DFT results

polar o-phase (Pca21) ZrO2 (010) film with 6 layers of metal ions and vacuum on both sides, polar axis: c, adsorbates: none / r²SCAN+rVV10 (remark: not checked against measurements) / surface energy σ (mean of both faces) 2.1 J m-2 / ΔE vs. bulk monoclinic (P21/c) 618.5 meV per cation / bulk energy of the parent phase with respect to monoclinic P21/c bulk 34.8 meV per cation / absolute value of the vacuum-level discontinuity across the film 0.00 eV
B20 PdGa, crystal structure from r2SCAN / r²SCAN + Boltzmann transport with a constant relaxation time (remark: this method missed its lab check on Hall coefficients for a constant mean free path) / ordinary low-field Hall coefficient RH at 295 K (negative for electrons) 3.41 ×10⁻¹⁰ m³/C
AlCl3 adsorbed on aminated monoclinic HfO2(001), with 3.8 bridging NH2 and 3.8 bridging OH per nm², coverage 0.95 per nm², intact / RPA+rSE@PBEsol//r²SCAN+rVV10 (remark: not checked against measurements; counts from the monomer, though the vapour can be largely dimers; the surface is metastable, as it has a lower form) / adsorption energy E_ads (negative = exothermic) -2.49 eV
methylated a-SiO2 representing SiOCH, with surface densities of 2.8 nm⁻² for Si-CH3 and 1.4 nm⁻² for OH, 1-hexene adsorbed, simulation cell cross-section 1.45 nm² / r²SCAN+rVV10 (remark: one patch of a glass that a learned potential made; the slab may have a lower form) / change in the cell's dipole moment on adsorption (positive if its positive end points outward) 0.06 e Å / ZPVE contribution to the adsorption energy 0.03 eV / harmonic-limit adsorption entropy at 250 °C, 1 bar -170 J/(mol K)
non-crystalline InGaZnO4, O atom (bonded to 1 In, 1 Ga and 1 Zn; 3.85 Å from the defect) at an O vacancy holding two H (charge +2; as one H on metal and a hydroxyl; the missing O was bonded to 3 In and 1 Zn; nearest metals Zn at 1.7 Å, In at 2.2 Å, In at 2.3 Å, In at 2.5 Å and Zn at 3.0 Å) / LAK on r²SCAN geometries (remark: such values missed their lab check; a learned potential made the glass) / C_Q (e²qQ/h) of ¹⁷O 3.93 MHz
net ALD reaction MoCl5(g) + 13/2 SiH2Cl2(g) → MoSi2(s) + 13/2 H2(g) + 9/2 SiCl4(g) / ωB97M(2) with measured sublimation enthalpies and rev-vdW-DF2's formation energy of the solid (remark: the same calculation in ωB97M-V missed its lab check) / ΔrH(298 K) -6.39 eV
α-quartz GeO2, H interstitial / r2SCAN / unpaired-electron count n_unp at a net charge of +1 0.0 / unpaired-electron count n_unp at a net charge of 0 1 / unpaired-electron count n_unp at a net charge of -1 0.0
TaB2 (space group P6/mmm), Cu diffusion via vacancies, replacing tantalum, with a tantalum-site vacancy as its partner / r2SCAN (remark: not checked against measurements; the ideal crystal is unstable in this method; activation energies built on it missed their lab check) / activation energy for migration within the (001) plane 5.34 eV / upper bound on the barrier to 3D long-range migration, Em 8.06 eV / peak energy of the highest impurity–vacancy exchange step, measured from the most strongly bound impurity–vacancy pair 5.34 eV
bare Cu(111) surface, reaction RuO4 → RuO4* (between the inhibitors) at a full inhibitor layer of benzenethiol (bound by PhSH → C6H5S* + ½ H2; 5.4 per nm²), less one molecule per cell,, 1.48 nm² surface unit cell, gas-phase pressure of 10 Pa / transition-state theory on r²SCAN+rVV10 (remark: not checked against measurements; from a constrained structure, not a true saddle; the adsorbed precursor is ionized, so this holds only at about one per cell; the inhibitors move aside, over an unknown barrier; the top may be a constrained point on the way into the layer; with estimated vibrations) / kB T² d ln k/dT for the reaction from the adsorbed state at 250 °C 0.68 eV / log10 of the prefactor of the reaction from the adsorbed state in s⁻¹ at 250 °C 12.1 / log10(k/s⁻¹) from the adsorbed state at 250 °C 5.5
YNi2B2C (space group I4/mmm), crystal structure from r2SCAN / r2SCAN / vF (Fermi-surface average) 4.49 ×10⁵ m/s
B-Ta2O5, Sn-for-Ta substitution / DD-RSH-CAM (remark: this method missed its lab check) / transition level ε(0/-1) measured from the VBM 1.84 eV / transition level ε(0/-1) measured down from the CBM 3.82 eV
amorphous indium gallium oxide with an atomic In:Ga ratio of 3:1, H atom (neighbours Ga at 1.68 Å (which has 4 O), In at 1.88 Å (4 O); nearest O at 2.43 and 2.44 Å) at an O vacancy holding one H (charge 0; as H on metal; the missing O was bonded to 2 In and 1 Ga; nearest metals In at 2.0 Å, In at 2.1 Å, In at 3.4 Å, In at 3.5 Å and In at 3.7 Å) / HSE06 on r²SCAN geometries (remark: not checked against measurements; a learned potential made the glass; this form is never the stable one in HSE06) / ¹H a_iso 9.5 MHz / ¹H HFCC (smallest-magnitude principal component) 8.1 MHz / ¹H hyperfine interaction along the principal axis of second-strongest coupling 8.3 MHz / ¹H HFCC (largest-magnitude principal component) 12.1 MHz